Sr4Fe3O10 (I4/mmm) | r²SCAN+U | Fermi-level DOS projected onto Sr 4d orbitals (per eV per Sr atom): 0.004 | Fermi-level DOS projected onto Fe 3d orbitals (per eV per Fe atom): 0.13 | Fermi-level DOS projected onto O 2p orbitals (per eV per O atom): 0.13
Mg4Ag2Au3 (C2/m) | DFT-r2SCAN | Fermi-level DOS projected onto Ag 4d orbitals (per eV per Ag atom): 0.027 | Fermi-level DOS projected onto Au 5d orbitals (per eV per Au atom): 0.049
Hf2MoNi (Fm-3m) | DFT-r2SCAN | Fermi-level DOS projected onto Hf 5d orbitals (per eV per Hf atom): 0.34 | Fermi-level DOS projected onto Mo 4d orbitals (per eV per Mo atom): 0.37 | Fermi-level DOS projected onto Ni 3d orbitals (per eV per Ni atom): 0.57
ordered CaRuSn0.5Si0.5 (P4mm) | DFT-r2SCAN | Fermi-level DOS projected onto Ca 3d orbitals (per eV per Ca atom): 0.16 | Fermi-level DOS projected onto Ru 4d orbitals (per eV per Ru atom): 0.47 | Fermi-level DOS projected onto Sn 5s orbitals (per eV per Sn atom): 0.005 | Fermi-level DOS projected onto Sn 5p orbitals (per eV per Sn atom): 0.30 | Fermi-level DOS projected onto Si 3p orbitals (per eV per Si atom): 0.26
CaCu2Ge (P63/mmc) | DFT-r2SCAN | Fermi-level DOS projected onto Ca 3d orbitals (per eV per Ca atom): 0.35 | Fermi-level DOS projected onto Cu 3d orbitals (per eV per Cu atom): 0.084 | Fermi-level DOS projected onto Ge 4s orbitals (per eV per Ge atom): 0.030 | Fermi-level DOS projected onto Ge 4p orbitals (per eV per Ge atom): 0.32
PdGaO2 (R-3m) | DFT-r2SCAN | Fermi-level DOS projected onto Pd 4d orbitals (per eV per Pd atom): 0.33 | Fermi-level DOS projected onto Ga 4s orbitals (per eV per Ga atom): 0.001 | Fermi-level DOS projected onto Ga 4p orbitals (per eV per Ga atom): 0.002 | Fermi-level DOS projected onto O 2p orbitals (per eV per O atom): 0.026
Ti8NiAu3 (P4/mmm) | DFT-r2SCAN | Fermi-level DOS projected onto Ti 3d orbitals (per eV per Ti atom): 0.49 | Fermi-level DOS projected onto Ni 3d orbitals (per eV per Ni atom): 0.38 | Fermi-level DOS projected onto Au 5d orbitals (per eV per Au atom): 0.075
V2CrFe (P4/mmm) | DFT-r2SCAN | Fermi-level DOS projected onto V 3d orbitals (per eV per V atom): 0.52 | Fermi-level DOS projected onto Cr 3d orbitals (per eV per Cr atom): 0.22 | Fermi-level DOS projected onto Fe 3d orbitals (per eV per Fe atom): 0.22
La2Rh2Cu (Immm) | DFT-r2SCAN | Fermi-level DOS projected onto La 5d orbitals (per eV per La atom): 0.64 | Fermi-level DOS projected onto La 4f orbitals (per eV per La atom): 0.069 | Fermi-level DOS projected onto Rh 4d orbitals (per eV per Rh atom): 0.30 | Fermi-level DOS projected onto Cu 3d orbitals (per eV per Cu atom): 0.13
La2Ag (I4/mcm) | DFT-r2SCAN | Fermi-level DOS projected onto La 5d orbitals (per eV per La atom): 1.37 | Fermi-level DOS projected onto La 4f orbitals (per eV per La atom): 0.12 | Fermi-level DOS projected onto Ag 4d orbitals (per eV per Ag atom): 0.044
SrPd2As2 (I4/mmm) | DFT-r2SCAN | Fermi-level DOS projected onto Sr 4d orbitals (per eV per Sr atom): 0.17 | Fermi-level DOS projected onto Pd 4d orbitals (per eV per Pd atom): 0.22 | Fermi-level DOS projected onto As 4s orbitals (per eV per As atom): 0.041 | Fermi-level DOS projected onto As 4p orbitals (per eV per As atom): 0.33
Zr3Rh2IrAl3 (P-62m) | DFT-r2SCAN | Fermi-level DOS projected onto Zr 4d orbitals (per eV per Zr atom): 0.72 | Fermi-level DOS projected onto Rh 4d orbitals (per eV per Rh atom): 0.38 | Fermi-level DOS projected onto Ir 5d orbitals (per eV per Ir atom): 0.46 | Fermi-level DOS projected onto Al 3p orbitals (per eV per Al atom): 0.49
ScZrAl2 (Amm2) | DFT-r2SCAN | Fermi-level DOS projected onto Sc 3d orbitals (per eV per Sc atom): 1.00 | Fermi-level DOS projected onto Zr 4d orbitals (per eV per Zr atom): 1.13 | Fermi-level DOS projected onto Al 3p orbitals (per eV per Al atom): 0.23
RbKHgZnAs2 (P3m1) | r²SCAN+rVV10 | Fermi-level DOS projected onto Hg 5d orbitals (per eV per Hg atom): 0.011 | Fermi-level DOS projected onto Zn 3d orbitals (per eV per Zn atom): 0.00 | Fermi-level DOS projected onto As 4s orbitals (per eV per As atom): 0.004 | Fermi-level DOS projected onto As 4p orbitals (per eV per As atom): 0.042
BaAu6Ga (R-3m) | DFT-r2SCAN | Fermi-level DOS projected onto Ba 5d orbitals (per eV per Ba atom): 0.25 | Fermi-level DOS projected onto Au 5d orbitals (per eV per Au atom): 0.049 | Fermi-level DOS projected onto Ga 4s orbitals (per eV per Ga atom): 0.075 | Fermi-level DOS projected onto Ga 4p orbitals (per eV per Ga atom): 0.31
Mg2Co3Ga4 (Fmmm) | DFT-r2SCAN | Fermi-level DOS projected onto Co 3d orbitals (per eV per Co atom): 0.50 | Fermi-level DOS projected onto Ga 4s orbitals (per eV per Ga atom): 0.054 | Fermi-level DOS projected onto Ga 4p orbitals (per eV per Ga atom): 0.26
FeZrTe2 (Pmna) | r²SCAN+rVV10 | Fermi-level DOS projected onto Fe 3d orbitals (per eV per Fe atom): 0.81 | Fermi-level DOS projected onto Zr 4d orbitals (per eV per Zr atom): 0.66 | Fermi-level DOS projected onto Te 5s orbitals (per eV per Te atom): 0.006 | Fermi-level DOS projected onto Te 5p orbitals (per eV per Te atom): 0.16
Rh2TaSn (I4/mmm) | DFT-r2SCAN | Fermi-level DOS projected onto Rh 4d orbitals (per eV per Rh atom): 0.69 | Fermi-level DOS projected onto Ta 5d orbitals (per eV per Ta atom): 0.88 | Fermi-level DOS projected onto Sn 5s orbitals (per eV per Sn atom): 0.010 | Fermi-level DOS projected onto Sn 5p orbitals (per eV per Sn atom): 0.29
Co4Ni7Ir (P-1) | DFT-r2SCAN | Fermi-level DOS projected onto Co 3d orbitals (per eV per Co atom): 0.78 | Fermi-level DOS projected onto Ni 3d orbitals (per eV per Ni atom): 0.77 | Fermi-level DOS projected onto Ir 5d orbitals (per eV per Ir atom): 0.79
Ba2Au3Ga4Ge (P-4m2) | DFT-r2SCAN | Fermi-level DOS projected onto Ba 5d orbitals (per eV per Ba atom): 0.60 | Fermi-level DOS projected onto Au 5d orbitals (per eV per Au atom): 0.11 | Fermi-level DOS projected onto Ga 4s orbitals (per eV per Ga atom): 0.080 | Fermi-level DOS projected onto Ga 4p orbitals (per eV per Ga atom): 0.55 | Fermi-level DOS projected onto Ge 4s orbitals (per eV per Ge atom): 0.071 | Fermi-level DOS projected onto Ge 4p orbitals (per eV per Ge atom): 0.38
In12Sn3Sb (P4/mmm) | DFT-r2SCAN | Fermi-level DOS projected onto In 5s orbitals (per eV per In atom): 0.13 | Fermi-level DOS projected onto In 5p orbitals (per eV per In atom): 0.28 | Fermi-level DOS projected onto Sn 5s orbitals (per eV per Sn atom): 0.073 | Fermi-level DOS projected onto Sn 5p orbitals (per eV per Sn atom): 0.45 | Fermi-level DOS projected onto Sb 5s orbitals (per eV per Sb atom): 0.057 | Fermi-level DOS projected onto Sb 5p orbitals (per eV per Sb atom): 0.58
Co2P-type MnFeP | DFT-r2SCAN | Fermi-level DOS projected onto Mn 3d orbitals (per eV per Mn atom): 0.16 | Fermi-level DOS projected onto Fe 3d orbitals (per eV per Fe atom): 0.30 | Fermi-level DOS projected onto P 3p orbitals (per eV per P atom): 0.060
Y4Pd3Al (Pmm2) | DFT-r2SCAN | Fermi-level DOS projected onto Y 4d orbitals (per eV per Y atom): 0.82 | Fermi-level DOS projected onto Pd 4d orbitals (per eV per Pd atom): 0.095 | Fermi-level DOS projected onto Al 3p orbitals (per eV per Al atom): 0.57
Mg6Rh5Zn (Immm) | DFT-r2SCAN | Fermi-level DOS projected onto Rh 4d orbitals (per eV per Rh atom): 0.43 | Fermi-level DOS projected onto Zn 3d orbitals (per eV per Zn atom): 0.005